Simulation summary

PBEsol run on wurtzite AlN with Mg on 4.17% of the cation sites and Zr on 4.17% of the cation sites, stress-free, one quasi-random Al44Mg2Zr2N48 cell, single domain (remark: not checked against measurements) finished: elastic constant C11 = 352 GPa, elastic constant C12 = 137 GPa, elastic constant C13 = 113 GPa, elastic constant C33 = 312 GPa, elastic constant C44 = 104 GPa
LDA run on Pca2₁ HfO₂ with 18.8% In on cation sites, compensated by vacancies on 4.69% of O sites, zero stress, single Hf₂₆In₆O₆₁ SQS, single domain, axis 1 ∥ long axis, axis 3 ∥ P (fluorite reference) (remark: not checked against measurements; the polar phase is strongly distorted) finished: elastic constant C11 = 338 GPa, elastic constant C22 = 384 GPa, elastic constant C33 = 394 GPa, elastic constant C23 = 138 GPa, elastic constant C13 = 112 GPa, elastic constant C12 = 135 GPa
HSE06 run on polar Pca2₁ HfO₂ with cation-site fractions of 3.12% Y and 3.12% Nb, zero stress, single Hf₃₀YNbO₆₄ SQS, single domain, axis 1 ∥ long axis, axis 3 ∥ P (fluorite reference) (remark: not checked against measurements) finished: elastic constant C11 = 363 GPa, elastic constant C22 = 416 GPa, elastic constant C33 = 407 GPa, elastic constant C23 = 132 GPa, elastic constant C13 = 102 GPa, elastic constant C12 = 138 GPa
PBEsol run on anion-doped polar o-Hf₀.₅Zr₀.₅O₂ with 3.12% of the anion sites occupied by N and 1.56% of the O sites vacant as charge compensation, film orientation (001), biaxial strain 0%, alloy model: one Hf₁₆Zr₁₆O₆₁N₂ SQS, domain state: single, tensor axes: 1 = long axis, 3 = P direction from the fluorite reference (remark: not checked against measurements) finished: elastic constant C11 = 379 GPa, elastic constant C22 = 383 GPa, elastic constant C33 = 386 GPa, elastic constant C23 = 132 GPa, elastic constant C13 = 119 GPa, elastic constant C12 = 151 GPa
PBEsol run on wurtzite GaN with Zn on 33.3% of the cation sites and Ta on 16.7% of the cation sites, stress-free, one quasi-random Ga24Zn16Ta8N48 cell, single domain (remark: not checked against measurements) finished: elastic constant C11 = 267 GPa, elastic constant C12 = 124 GPa, elastic constant C13 = 102 GPa, elastic constant C33 = 239 GPa, elastic constant C44 = 64 GPa
r2SCAN run on (Li, Ga)-codoped w-ZnO with Li on 8.33% and Ga on 8.33% of cation sites, no applied stress, one SQS realization with cell contents Zn₄₀Li₄Ga₄O₄₈, uniformly poled (one domain) (remark: not checked against measurements) finished: elastic constant C11 = 196 GPa, elastic constant C12 = 115 GPa, elastic constant C13 = 97 GPa, elastic constant C33 = 191 GPa, elastic constant C44 = 38 GPa
r2SCAN run on (Zn, Zr)-codoped w-AlN with Zn on 8.33% and Zr on 8.33% of cation sites, (0001) film, εxx = εyy = -1%, single SQS cell (Al₄₀Zn₄Zr₄N₄₈), single ferroelectric domain (remark: not checked against measurements) finished: elastic constant C11 = 372 GPa, elastic constant C12 = 154 GPa, elastic constant C13 = 116 GPa, elastic constant C33 = 348 GPa, elastic constant C44 = 100 GPa
PBEsol run on wurtzite AlN with In on 33.3% of the cation sites, (0001) film at 0% biaxial strain, one quasi-random Al32In16N48 cell, single domain (remark: not checked against measurements) finished: elastic constant C11 = 307 GPa, elastic constant C12 = 124 GPa, elastic constant C13 = 101 GPa, elastic constant C33 = 314 GPa, elastic constant C44 = 82 GPa
r2SCAN+rVV10 run on polar Pca2₁ phase of ZrO₂ with 6.25 cat.% La and F on 3.12% of anion sites, zero stress, single Zr₃₀La₂O₆₂F₂ SQS, single domain, axis 1 ∥ long axis, axis 3 ∥ P (fluorite reference) (remark: not checked against measurements) finished: elastic constant C11 = 335 GPa, elastic constant C22 = 369 GPa, elastic constant C33 = 359 GPa, elastic constant C23 = 129 GPa, elastic constant C13 = 106 GPa, elastic constant C12 = 138 GPa
r2SCAN+rVV10 run on wurtzite Zn0.67Mg0.33O with S on 4.17% of the anion sites, stress-free, one quasi-random Zn32Mg16O46S2 cell, single domain (remark: not checked against measurements) finished: elastic constant C11 = 202 GPa, elastic constant C12 = 119 GPa, elastic constant C13 = 105 GPa, elastic constant C33 = 190 GPa, elastic constant C44 = 42 GPa
r2SCAN run on (Zn, Hf)-codoped w-AlN with Zn on 8.33% and Hf on 8.33% of cation sites, (0001) film, εxx = εyy = +2%, single SQS cell (Al₄₀Zn₄Hf₄N₄₈), single ferroelectric domain (remark: not checked against measurements) finished: elastic constant C11 = 331 GPa, elastic constant C12 = 116 GPa, elastic constant C13 = 110 GPa, elastic constant C33 = 270 GPa, elastic constant C44 = 116 GPa
r2SCAN+rVV10 run on wurtzite-structure Al₀.₇₅Sc₀.₂₅N with 8.33% of its cation sites occupied by Y, no applied stress, one SQS realization with cell contents Al₃₂Sc₁₂Y₄N₄₈, uniformly poled (one domain) (remark: not checked against measurements) finished: elastic constant C11 = 292 GPa, elastic constant C12 = 150 GPa, elastic constant C13 = 129 GPa, elastic constant C33 = 224 GPa, elastic constant C44 = 96 GPa
PBEsol run on wurtzite-structure AlN with 16.7% of its cation sites occupied by Sc, (0001) film, εxx = εyy = 0%, single SQS cell (Al₄₀Sc₈N₄₈), single ferroelectric domain (remark: not checked against measurements) finished: elastic constant C11 = 330 GPa, elastic constant C12 = 143 GPa, elastic constant C13 = 124 GPa, elastic constant C33 = 260 GPa, elastic constant C44 = 102 GPa
LDA run on polar orthorhombic HfO₂ (space group 29) with a cation-site Ce fraction of 6.25%, film orientation (001), biaxial strain -1%, alloy model: one Hf₃₀Ce₂O₆₄ SQS, domain state: single, tensor axes: 1 = long axis, 3 = P direction from the fluorite reference (remark: not checked against measurements) finished: elastic constant C11 = 445 GPa, elastic constant C22 = 416 GPa, elastic constant C33 = 414 GPa, elastic constant C23 = 153 GPa, elastic constant C13 = 150 GPa, elastic constant C12 = 194 GPa
PBEsol run on wurtzite AlN with In on 8.33% of the cation sites and Y on 8.33% of the cation sites, stress-free, one quasi-random Al40In4Y4N48 cell, single domain (remark: not checked against measurements) finished: elastic constant C11 = 318 GPa, elastic constant C12 = 134 GPa, elastic constant C13 = 110 GPa, elastic constant C33 = 302 GPa, elastic constant C44 = 90 GPa
HSE06 run on (Mg, Ti)-codoped w-Al₀.₆₇Sc₀.₃₃N with Mg on 2.08% and Ti on 2.08% of cation sites, no applied stress, one SQS realization with cell contents Al₃₀Sc₁₆TiMgN₄₈, uniformly poled (one domain) (remark: not checked against measurements) finished: elastic constant C11 = 310 GPa, elastic constant C12 = 149 GPa, elastic constant C13 = 133 GPa, elastic constant C33 = 196 GPa, elastic constant C44 = 104 GPa
r2SCAN+rVV10 run on wurtzite GaN with P on 4.17% of the anion sites, stress-free, Ga48P2N46 cell, single domain (remark: not checked against measurements) finished: elastic constant C11 = 349 GPa, elastic constant C12 = 131 GPa, elastic constant C13 = 94 GPa, elastic constant C33 = 389 GPa, elastic constant C44 = 93 GPa
r2SCAN run on polar Pca2₁ ZrO₂ with cation-site fractions of 6.25% Ca and 6.25% W, zero stress, single Zr₂₈Ca₂W₂O₆₄ SQS, single domain, axis 1 ∥ long axis, axis 3 ∥ P (fluorite reference) (remark: not checked against measurements) finished: elastic constant C11 = 295 GPa, elastic constant C22 = 355 GPa, elastic constant C33 = 354 GPa, elastic constant C23 = 115 GPa, elastic constant C13 = 84 GPa, elastic constant C12 = 109 GPa
LDA run on wurtzite-structure AlN with 8.33% of its cation sites occupied by Er, no applied stress, one SQS realization with cell contents Al₄₄Er₄N₄₈, uniformly poled (one domain) (remark: not checked against measurements) finished: elastic constant C11 = 353 GPa, elastic constant C12 = 145 GPa, elastic constant C13 = 122 GPa, elastic constant C33 = 317 GPa, elastic constant C44 = 105 GPa
PBEsol run on polar orthorhombic (Pca21) HfO2 with Mg on 3.12% of the cation sites and compensating vacancies on 1.56% of the O sites, (111) film at -2% biaxial strain, one quasi-random Hf31MgO63 cell, single domain, axis 1 the long one and 3 along the polarization as counted from fluorite (remark: not checked against measurements) finished: elastic constant C11 = 419 GPa, elastic constant C22 = 401 GPa, elastic constant C33 = 390 GPa, elastic constant C23 = 139 GPa, elastic constant C13 = 137 GPa, elastic constant C12 = 173 GPa
r2SCAN+rVV10 run on polar orthorhombic (Pca21) Hf0.5Zr0.5O2 with Ti on 6.25% of the cation sites, (111) film at -3% biaxial strain, one quasi-random Hf15Zr15Ti2O64 cell, single domain, axis 1 the long one and 3 along the polarization as counted from fluorite (remark: not checked against measurements) finished: elastic constant C11 = 456 GPa, elastic constant C22 = 418 GPa, elastic constant C33 = 380 GPa, elastic constant C23 = 137 GPa, elastic constant C13 = 142 GPa, elastic constant C12 = 193 GPa
r2SCAN run on orthorhombic (oIII, Pca2_1) ZrO₂ with 1.56% of its oxygen sites left vacant without charge compensation, epitaxial (001) film, +2% in-plane biaxial strain, Zr₃₂O₆₃ supercell, single domain, 1 = long axis, 3 = direction of P with fluorite as reference (remark: not checked against measurements) finished: elastic constant C11 = 228 GPa, elastic constant C22 = 351 GPa, elastic constant C33 = 331 GPa, elastic constant C23 = 103 GPa, elastic constant C13 = 60 GPa, elastic constant C12 = 65 GPa
r2SCAN run on Pca2₁ ZrO₂ with 9.38% Mn on cation sites, compensated by vacancies on 4.69% of O sites, zero stress, single Zr₂₉Mn₃O₆₁ SQS, single domain, axis 1 ∥ long axis, axis 3 ∥ P (fluorite reference) (remark: not checked against measurements; a more distorted form of the stress-free polar phase is lower) finished: elastic constant C11 = 296 GPa, elastic constant C22 = 356 GPa, elastic constant C33 = 348 GPa, elastic constant C23 = 121 GPa, elastic constant C13 = 92 GPa, elastic constant C12 = 120 GPa
HSE06 run on polar orthorhombic (Pca21) Hf0.5Zr0.5O2 with La on 6.25% of the cation sites, Ti on 3.12% of the cation sites and compensating vacancies on 1.56% of the O sites, stress-free, one quasi-random Zr15Hf14La2TiO63 cell, single domain, axis 1 the long one and 3 along the polarization as counted from fluorite (remark: not checked against measurements) finished: elastic constant C11 = 276 GPa, elastic constant C22 = 367 GPa, elastic constant C33 = 362 GPa, elastic constant C23 = 114 GPa, elastic constant C13 = 77 GPa, elastic constant C12 = 103 GPa